Computed values

Task: estimate the BLYP result for the (110) surface of Al₂RhRu [P4/mmm, tetragonal] (film thickness 8.4 Å).
Answer: near-Fermi-level density of states (DOS, window half-width ≈ 0.2 eV) 0.611 states/eV per atom

Q: What does GGA-PBE give for Rb₂FCl [P4/mbm, tetragonal]?
A: The volume is 29.0 Å³/atom.

Task: estimate the GGA-PBEsol result for a sheet of In3Ga3S3TeSe2.
Answer: average in-plane Young's modulus of the sheet 61.57 N/m

Task: estimate the EAM (force field) result for the (110) surface of Fe2PtPd [P4/mmm] (5.8 Å film).
Answer: surface energy per unit area 2.18 J m-2

Q: What does HSE give for ordered Cd₀.₆Hg₀.₄S₀.₈Se₀.₂ [Cm, monoclinic]?
A: The calculated maximum gap around the Fermi energy is 0.924 eV and the calculated HOMO-LUMO gap is 0.924 eV.

Task: estimate the r²SCAN result for CrCS [Pmn21].
Answer: near-Fermi-level density of states (DOS, window half-width ≈ 0.4 eV) 0.583 states/eV per atom

Task: estimate the GGA-PBE result for the (001) surface of NiB [Cmcm] (5.9 Å film).
Answer: near-Fermi-level density of states (DOS, window half-width ≈ 0.2 eV) 0.332 states/eV per atom

Q: What does GGA-PBE give for the (010) surface of ordered Mg₀.₅Zn₀.₅O [Cm, monoclinic] (film thickness 5.0 Å)?
A: The surface energy per unit area is 1.15 J m-2.

Task: estimate the SCAN result for W₂CSi [P6̄m2, hexagonal].
Answer: near-Fermi-level density of states (DOS, window half-width ≈ 0.4 eV) 0.361 states/eV per atom

Task: estimate the GGA-PBE result for the (11-20) surface of In2Ga2AlP5 [R3m] (6.0 Å film).
Answer: mean nearest-neighbour (NN) spacing 2.416 Å, film thickness (nucleus to nucleus) 4.752 Å and smallest interatomic separation 2.333 Å

Task: estimate the GGA-PBE result for ordered Mg₀.₂₅Zn₀.₅Hg₀.₂₅Te [I4̄2m, tetragonal].
Answer: volume 32.8 Å³/atom

Q: What does LDA give for a film, in (010) orientation, of WTa (approx. thickness: 12 Å, orientation: {110} (parent cubic basis), substitution: Mo for outermost Ta)?
A: The near-Fermi-level density of states (DOS, window half-width ≈ 0.2 eV) is 0.693 states/eV per atom.

Task: estimate the PBEsol+D3 result for ordered AlSe₀.₅S₀.₅ [R3m, rhombohedral].
Answer: calculated smallest valence-to-conduction band gap at the same k-point 2.276 eV

Task: estimate the GGA-PBEsol result for the (112̄0) surface of RbSbF₆ [R3̄, rhombohedral] (film thickness 11.6 Å).
Answer: surface energy per unit area 0.08 J m-2

Task: estimate the PBE+rVV10L result for rock salt BaSe (remark: doubtful: it includes the strain energy of another functional's geometry).
Answer: formation energy per atom -2.04 eV/atom
As measured, it has a formation enthalpy of -89 kcal/mol, or -1.93 eV/atom (298.15 K).

Q: What does GGA-PBE give for the (010) surface of MnFeP2 [Pmn21] (15.5 Å film)?
A: The net spin moment is 0.43 Bohr magnetons per atom.

Task: estimate the PET-OMAD-S (machine-learned potential) result for a neutral Sb vacancy defect (Vac_Sb) (next to 6 Te) in a sheet of GeSb₂Se₂Te₂ (vs. pure elements, 28 atoms/cell).
Answer: formation energy 0.60 eV

Task: estimate the r²SCAN result for Se on the N site (Se_N) (next to 3 In and 3 Sc) in In₃Sc₄N₇ [P1̄, triclinic] (substituted fraction x = 1/14).
Answer: calculated maximum gap around the Fermi energy 1.725 eV and calculated HOMO-LUMO gap 0.000 eV

Task: estimate the LDA (VWN) result for the (001) surface of rock-salt HfN [Fm-3m] (13.5 Å film) (remark: doubtful: it includes the strain energy of another functional's geometry).
Answer: surface energy per unit area 1.86 J m-2

Task: estimate the GGA-PBEsol result for Pt4GeSi3 [Pm].
Answer: formation energy per atom -0.65 eV/atom

Task: estimate the WC result for WMnCo₂P₂ [Pmn2₁, orthorhombic].
Answer: near-Fermi-level density of states (DOS, window half-width ≈ 0.4 eV) 0.737 states/eV per atom, spin polarization near the Fermi level 2.42 % and maximum local spin moment 2.852 μ_B

Q: What does GGA-PBE give for the (100) surface of SnSi₂Ge₃ [I4̄m2, tetragonal] (d_slab = 8.1 Å, hydrogen termination)?
A: The calculated smallest valence-to-conduction band gap at the same k-point is 0.962 eV.

Q: What does LDA give for a sheet of W2SeTe3 [C2/m] (2 layers)?
A: The electron affinity is 4.09 eV.

Q: What does vdW-DF-C09 give for a (10-10) film of ZrN (about 8 Å thick, with Hf for the outermost Zr)?
A: The near-Fermi-level density of states (DOS, window half-width ≈ 0.2 eV) is 0.361 states/eV per atom.